DFT results

crystal; symmetry; theory; result
Ba2LaNpO6; P21/c; r2SCAN+U; "magnitude of C_Q(La) 18.6 MHz; frequency of the uppermost La NQR line 3.98 MHz"
Ni4LaAs2; R-3m, no. 166; r2SCAN; "magnitude of C_Q(As) 41.8 MHz; frequency of the uppermost As NQR line 20.9 MHz"
CoLu2BaO5; Pnma, no. 62; r2SCAN+U; "magnitude of C_Q(Co) 103 MHz; frequency of the uppermost Co NQR line 21.4 MHz"
OsRb2Br4Cl2; C2/m, no. 12; r2SCAN+rVV10; "magnitude of C_Q(Br) 296 MHz; frequency of the uppermost Br NQR line 150 MHz; principal EFG component V_zz at the Cl site 15.7 ×10²¹ V/m²; Cl quadrupolar asymmetry parameter η_Q 0.09; magnitude of C_Q(Cl) 31.0 MHz; frequency of the uppermost Cl NQR line 15.5 MHz"
C10H3Cl6NO; P21; r2SCAN+rVV10; "magnitude of C_Q(N) 3.85 MHz; frequency of the uppermost N NQR line 3.02 MHz"
VCuBaS3; Cmcm, no. 63; r2SCAN; "magnitude of C_Q(Cu) 9.51 MHz; frequency of the uppermost Cu NQR line 4.77 MHz; principal EFG component V_zz at the V site -5.40 ×10²¹ V/m²; V quadrupolar asymmetry parameter η_Q 0.20; magnitude of C_Q(V) 6.79 MHz; frequency of the uppermost V NQR line 1.45 MHz"
Al6AgPdBa2; R-3m, no. 166; r2SCAN; "magnitude of C_Q(Al) 8.87 MHz; frequency of the uppermost Al NQR line 2.53 MHz"
GaMo4S8; F-43m; r2SCAN; "magnitude of C_Q(Mo) 1.70 MHz; frequency of the uppermost Mo NQR line 0.510 MHz"